DFT results

[r²SCAN+rVV10 shifted to the HSE06 gap] K2BaThTe4 (P2/m, #10): long-wavelength index of refraction = 2.40, electronic part of the relative permittivity (εel) = 5.77, index of refraction n for 589 nm light = 2.69, double refraction at long wavelengths = 0.158, birefringence Δn at 589 nm = 0.250, absorption threshold for vertical transitions at α = 1 μm⁻¹ = 2.69 eV
[DFT (r2SCAN)] Ca3Al2TiSi3O13F2 (P-1): Si–O nearest-neighbor distance = 1.63 Å, Al–F nearest-neighbor distance = 1.83 Å, Ti–O nearest-neighbor distance = 1.84 Å, Ca–O nearest-neighbor distance = 2.24 Å, Ca–F nearest-neighbor distance = 2.28 Å
[DFT (r2SCAN)] FrAsO2 (Pbcm): formation energy from the elements = -1.56 eV/atom
[DFT (r2SCAN)] Na2ZnSi3O8 (P2_1, #4): elastic constant C44 = 26.0 GPa, elastic constant C55 = 33.6 GPa, elastic constant C66 = 51.5 GPa, elastic constant C15 = -7.9 GPa, elastic constant C25 = -3.0 GPa, elastic constant C35 = -5.3 GPa
[r²SCAN+rVV10] K2BaI4 (C2/m, #12): effective electron mass in the b direction = 0.38 m_e, electron effective mass at 3° from the a axis = 0.96 m_e, effective mass of electrons at an angle of 3° to the normal of the ab plane = 6.3 m_e
[DFT (r2SCAN)] SrAgAu2Al2 (P-3m1, #164): optical dielectric constant (real part, 633 nm) = -3.5, imaginary relative permittivity (2nk) at 633 nm = 11
[DFT (r2SCAN)] Ta6InSb (Pm-3, #200): absorptive part of the interband relative permittivity at 0.5 eV = 61, absorptive part of the interband relative permittivity at 0.75 eV = 34, absorptive part of the interband relative permittivity at 1 eV = 26, absorptive part of the interband relative permittivity at 1.25 eV = 26, absorptive part of the interband relative permittivity at 1.5 eV = 27, absorptive part of the interband relative permittivity at 2 eV = 27
[hybrid DFT (HSE06)] Li2FeP2O7 (P2_1, #4): calculated band gap Eg = 4.18 eV
[DFT (r2SCAN)] CaAgZn (Pnma): volume per atom = 21.8 Å3/atom
[DFT (r2SCAN)] Sc2PtGa3 (Pmm2): absorptive part of the interband relative permittivity at 3 eV = 13, absorptive part of the interband relative permittivity at 5 eV = 10
[DFT (r2SCAN)] La7GdO12 (I2_12_12_1, #24): magnetic moment on the gadolinium atom = 6.86 Bohr magnetons
[DFT (r2SCAN)] Co2Ni2Ir (C2/m): spectral reflectance R(λ) at 450 nm = 63 %, spectral reflectance R(λ) at 550 nm = 64 %, spectral reflectance R(λ) at 633 nm = 66 %, spectral reflectance R(λ) at 650 nm = 66 %
[DFT (r2SCAN)] Zn3Ga (Pm-3m, #221): electronic DOS at the Fermi energy = 0.28 per eV per atom
[DFT (r2SCAN)] CaNiAsH2 (P6_3/mmc, #194): Ni–H nearest-neighbor distance = 1.55 Å, Ni–As nearest-neighbor distance = 2.36 Å, Ca–H nearest-neighbor distance = 2.41 Å
[r²SCAN shifted to the HSE06 gap] KLiSeF6 (P312, #149): absorption threshold for vertical transitions at α = 1 μm⁻¹ = 5.81 eV, calculated optical absorption onset relative to Eg = 0.14 eV, absorption threshold for vertical transitions at α = 10 μm⁻¹ = 5.93 eV, 589 nm absorption coefficient due to k-conserving transitions = 0.00 per μm, ideal PCE at 0.5 μm absorber thickness (direct transitions only) = 0.0 %
[hybrid DFT (HSE06)] Ag2CrF7 (C2/c, #15): largest sphere-integrated Cr moment magnitude = 1.72 Bohr magnetons, largest sphere-integrated Ag moment magnitude = 0.34 Bohr magnetons, largest sphere-integrated F moment magnitude = 0.16 Bohr magnetons